DFT results

PBEsol run on Cu2CdSiSSe3 [Cm], +1.6% uniaxial strain along [100], other dimensions held finished: lowest optical phonon at the zone centre (negative if imaginary) = 47.62 cm⁻¹
r²SCAN run on cubic Ag₂RuBr₆ [Fm3̄m, cubic] (remark: not the ground state) finished: lowest optical phonon at the zone centre (negative if imaginary) = -136.6 cm⁻¹